OH-terminated amorphous Al2O3 (7.2 OH nm⁻²), MoO2Cl2 adsorbed on a full inhibitor layer of (diethylamino)trimethylsilane (bound by SiMe3(NEt2) + H* → SiC3H9* + C4H11N; 2.7 per nm²), less one molecule per cell,, 1.11 nm² supercell by rev-vdW-DF2//r2SCAN+rVV10 (remark: not checked against measurements; one patch of a glass that a learned potential made; the slab has a lower form) => molecular adsorption energy, E(surface + molecule) − E(surface) − E(molecule) -0.95 eV